{"compound": "4H-SiC", "system": "Be-Cl pair (Be_Si–Cl_C), C at the h site, Si at the k site, total moment 0 μB for q = +1 and 1 μB for q = 0, metastable geometry for q = +1", "method": "HISS", "remark": "such barriers missed their lab check, and real ones can be far lower", "Marcus barrier for hole capture in charge state 0 [eV]": 1.82}
{"compound": "β-Ga₂O₃", "space_group": "#12", "system": "Pd substituting for Ga, Ga site surrounded by 6 O atoms averaging 2.00 Å away, m_tot(q = +1) = 0 μB, m_tot(q = 0) = 1 μB", "method": "r2SCAN meta-GGA", "remark": "such barriers missed their lab check, and real ones can be far lower", "non-radiative electron-capture barrier by Marcus theory, starting from charge state +1 [eV]": 0.01}
{"compound": "beta-Si3N4", "space_group": "P63/m", "system": "Hf on Si's site next to Mg on Si's site, net spin 0 μB at charge 0 and 1 μB at charge -1", "method": "HISS", "remark": "a lower electronic state was found; other motions may carry the capture; the carrier moves to other atoms on the way, and a lower barrier may exist; one vibration describes it poorly; such barriers missed their lab check, and real ones can be far lower", "non-radiative electron-capture barrier by Marcus theory, starting from charge state 0 [eV]": 0.52}
{"compound": "Si-I", "system": "Ge-Te pair (Ge_Si–Te_Si), total spin moment of 0 μB in the +2 charge state and 1 μB in the +1 charge state", "method": "DD-r²SCAN", "remark": "such barriers missed their lab check, and real ones can be far lower", "non-radiative electron-capture barrier by Marcus theory, starting from charge state +2 [eV]": 1.58}
{"compound": "zincblende GaP", "system": "Pd substituting for Ga, total spin moment of 2 μB in the +1 charge state and 3 μB in the 0 charge state", "method": "r2SCAN meta-GGA", "remark": "the spin is unsure; such barriers missed their lab check, and real ones can be far lower", "Marcus barrier for hole capture in charge state 0 [eV]": 0.00}
{"compound": "monoclinic ZrO2", "space_group": "P21/c", "system": "Pd on Zr's site, net spin 2 μB at charge +2 and 1 μB at charge +1, in a metastable form at charge +2", "method": "HSE06 hybrid DFT", "remark": "the same atoms are lower as another defect; the host also self-traps holes; from an extrapolated curve; such barriers missed their lab check, and real ones can be far lower", "Marcus barrier for hole capture in charge state +1 [eV]": 0.14}
{"compound": "anatase (TiO₂)", "system": "N substituting for O, total spin moment of 1 μB in the 0 charge state and 0 μB in the -1 charge state", "method": "HISS", "remark": "one charge is never the lowest (negative U); the host also self-traps holes; such barriers missed their lab check, and real ones can be far lower", "Marcus barrier for hole capture in charge state -1 [eV]": 0.22}
{"compound": "hafnium zirconium oxide HfZrO₄", "space_group": "#7", "system": "vacancy-vacancy pair (V_O–V_Zr), O site, 2 Hf + 1 Zr neighbours at a mean 2.11 Å, net moment 1 μB at charge +1 and 0 μB at charge 0, metastable form at charge 0", "method": "r2SCAN meta-GGA", "remark": "from an extrapolated curve; such barriers missed their lab check, and real ones can be far lower", "non-radiative electron-capture barrier by Marcus theory, starting from charge state +1 [eV]": 1.10}
{"compound": "m-HfO₂", "system": "H-O pair (Hᵢ–Oᵢ), spin-polarized, total moment 1 μB at charge state +2 and 0 μB at charge state +1, not the lowest-energy structure but a metastable one at charge state +1", "method": "HISS", "remark": "the pair isn't bound at some charges; one vibration describes it poorly; one charge is only metastable; from an extrapolated curve; such barriers missed their lab check, and real ones can be far lower", "non-radiative electron-capture barrier by Marcus theory, starting from charge state +2 [eV]": 1.83}
{"compound": "sphalerite-type CdTe", "system": "Pb substituting for Cd, total spin moment of 0 μB in the +2 charge state and 1 μB in the +1 charge state", "method": "HISS", "remark": "such barriers missed their lab check, and real ones can be far lower", "non-radiative electron-capture barrier by Marcus theory, starting from charge state +2 [eV]": 1.42, "classical hole capture barrier at charge +1 from the configuration coordinate diagram [eV]": 0.01, "Marcus barrier for hole capture in charge state +1 [eV]": 0.01}
{"compound": "hexagonal BN", "system": "C substituting for B, total spin moment of 0 μB in the +1 charge state and 1 μB in the 0 charge state", "method": "HSE06 hybrid DFT", "remark": "such barriers missed their lab check, and real ones can be far lower", "non-radiative electron-capture barrier by Marcus theory, starting from charge state +1 [eV]": 0.99}
{"compound": "hexagonal La₂O₃", "space_group": "#164", "system": "Fe substituting for La, total spin moment of 5 μB in the 0 charge state and 4 μB in the -1 charge state", "method": "DD-r²SCAN", "remark": "the carrier changes its orbital on the way; one vibration describes it poorly; such barriers missed their lab check, and real ones can be far lower", "non-radiative electron-capture barrier by Marcus theory, starting from charge state 0 [eV]": 0.08}
{"compound": "calcium fluoride CaF₂", "space_group": "#225", "system": "La substituting for Ca, spin-polarized, total moment 1 μB at charge state 0 and 0 μB at charge state -1, not the lowest-energy structure but a metastable one at charge state -1", "method": "r2SCAN meta-GGA", "remark": "one charge would lose its carrier to a band; from an extrapolated curve; such barriers missed their lab check, and real ones can be far lower", "non-radiative electron-capture barrier by Marcus theory, starting from charge state 0 [eV]": 0.41}
{"compound": "rutile SnO₂", "space_group": "#136", "system": "C substituting for O, spin-polarized, total moment 1 μB at charge state +5 and 0 μB at charge state +4, not the lowest-energy structure but a metastable one at charge state +5", "method": "HSE06 hybrid DFT", "remark": "it has rearranged away from the named sites; one charge is never the lowest (negative U); the same atoms are lower as another defect; a lower electronic state was found; an unsure charge correction; such barriers missed their lab check, and real ones can be far lower", "non-radiative electron-capture barrier by Marcus theory, starting from charge state +5 [eV]": 0.07, "classical hole capture barrier at charge +4 from the configuration coordinate diagram [eV]": 0.18, "Marcus barrier for hole capture in charge state +4 [eV]": 0.11}
{"compound": "bixbyite In₂O₃", "system": "Ir substituting for In, In site surrounded by 6 O atoms averaging 2.18 Å away, m_tot(q = +2) = 2 μB, m_tot(q = +1) = 1 μB", "method": "r2SCAN meta-GGA", "remark": "the host also self-traps holes; such barriers missed their lab check, and real ones can be far lower", "Marcus barrier for hole capture in charge state +1 [eV]": 0.00}
{"compound": "zincblende GaAs", "space_group": "#216", "system": "S-vacancy pair (S_As–V_As), total spin moment of 1 μB in the +1 charge state and 0 μB in the 0 charge state", "method": "HSE06 hybrid DFT", "remark": "one charge is never the lowest (negative U); one vibration describes it poorly; from an extrapolated curve; such barriers missed their lab check, and real ones can be far lower", "Marcus barrier for hole capture in charge state 0 [eV]": 0.00}
{"compound": "cubic BAs", "space_group": "F-43m", "system": "Cr on B's site, net spin 2 μB at charge +1 and 3 μB at charge 0", "method": "DD-r²SCAN", "remark": "may be a broken-symmetry spin state; such barriers missed their lab check, and real ones can be far lower", "non-radiative electron-capture barrier by Marcus theory, starting from charge state +1 [eV]": 2.18, "Marcus barrier for hole capture in charge state 0 [eV]": 0.04}
{"compound": "diamond (C)", "system": "substitutional Pt, spin-polarized, total moment 2 μB at charge state 0 and 3 μB at charge state -1, not the lowest-energy structure but a metastable one at charge state 0", "method": "r2SCAN meta-GGA", "remark": "the carrier changes its orbital on the way; such barriers missed their lab check, and real ones can be far lower", "non-radiative electron-capture barrier by Marcus theory, starting from charge state 0 [eV]": 1.28}
{"compound": "Si₂N₂O", "space_group": "#36", "system": "Sc substituting for Si, total spin moment of 1 μB in the 0 charge state and 0 μB in the -1 charge state", "method": "HISS", "remark": "such barriers missed their lab check, and real ones can be far lower", "Marcus barrier for hole capture in charge state -1 [eV]": 0.00}
{"compound": "diamond-cubic Ge", "space_group": "Fd-3m", "system": "vacancy of Ge next to a vacancy of Ge, net spin 2 μB at charge -2 and 1 μB at charge -3", "method": "HSE06 hybrid DFT", "remark": "the spin is unsure; a lower electronic state was found; less sure for a partly filled level; such barriers missed their lab check, and real ones can be far lower", "non-radiative electron-capture barrier by Marcus theory, starting from charge state -2 [eV]": 0.24, "Marcus barrier for hole capture in charge state -3 [eV]": 0.93}
{"compound": "zincblende SiGe", "system": "interstitial Cu, alloy with ordered site occupancy, spin-only moment 0 μ_B at charge state +1, 1 μ_B at charge state 0", "method": "DD-r²SCAN", "remark": "such barriers missed their lab check, and real ones can be far lower", "non-radiative electron-capture barrier by Marcus theory, starting from charge state +1 [eV]": 0.98}
{"compound": "wurtzite AlN", "space_group": "#186", "system": "Al antisite on the N site, total spin moment of 2 μB in the 0 charge state and 1 μB in the -1 charge state", "method": "r2SCAN meta-GGA", "remark": "such barriers missed their lab check, and real ones can be far lower", "non-radiative electron-capture barrier by Marcus theory, starting from charge state 0 [eV]": 0.21}
{"compound": "B1 MgO", "system": "C substituting for O, spin-polarized, total moment 1 μB at charge state +3 and 2 μB at charge state +2, not the lowest-energy structure but a metastable one at charge state +3", "method": "r2SCAN meta-GGA", "remark": "it has rearranged away from the named sites; one charge is never the lowest (negative U); one vibration describes it poorly; from an extrapolated curve; such barriers missed their lab check, and real ones can be far lower", "non-radiative electron-capture barrier by Marcus theory, starting from charge state +3 [eV]": 1.36, "Marcus barrier for hole capture in charge state +2 [eV]": 0.29}
{"compound": "α-Al₂O₃", "space_group": "#167", "system": "C-vacancy pair (C_O–V_O), spin-polarized, total moment 0 μB at charge state +2 and 1 μB at charge state +1, not the lowest-energy structure but a metastable one at charge state +1", "method": "r2SCAN meta-GGA", "remark": "it has rearranged away from the named sites; a lower electronic state was found; the carrier changes its orbital on the way; such barriers missed their lab check, and real ones can be far lower", "non-radiative electron-capture barrier by Marcus theory, starting from charge state +2 [eV]": 0.53, "classical hole capture barrier at charge +1 from the configuration coordinate diagram [eV]": 0.04, "Marcus barrier for hole capture in charge state +1 [eV]": 0.00}
{"compound": "α-quartz SiO2", "space_group": "P3221", "system": "C on O's site next to F on O's site, net spin 1 μB at charge +2 and 0 μB at charge +1, in a metastable form at charge +1", "method": "HSE06 hybrid DFT", "remark": "one charge is never the lowest (negative U); the pair isn't bound at some charges; one vibration describes it poorly; such barriers missed their lab check, and real ones can be far lower", "non-radiative electron-capture barrier by Marcus theory, starting from charge state +2 [eV]": 0.82, "classical hole capture barrier at charge +1 from the configuration coordinate diagram [eV]": 0.11, "Marcus barrier for hole capture in charge state +1 [eV]": 0.02}
{"compound": "B4 ZnO", "system": "C substituting for O, total spin moment of 3 μB in the +1 charge state and 2 μB in the 0 charge state", "method": "r2SCAN meta-GGA", "remark": "one charge is never the lowest (negative U); such barriers missed their lab check, and real ones can be far lower", "non-radiative electron-capture barrier by Marcus theory, starting from charge state +1 [eV]": 0.01, "classical hole capture barrier at charge 0 from the configuration coordinate diagram [eV]": 0.00, "Marcus barrier for hole capture in charge state 0 [eV]": 0.00}
{"compound": "bromellite (BeO)", "system": "O vacancy, total spin moment of 0 μB in the 0 charge state and 1 μB in the -1 charge state", "method": "DD-r²SCAN", "remark": "one charge is never the lowest (negative U); the carrier changes its orbital on the way; such barriers missed their lab check, and real ones can be far lower", "non-radiative electron-capture barrier by Marcus theory, starting from charge state 0 [eV]": 0.01}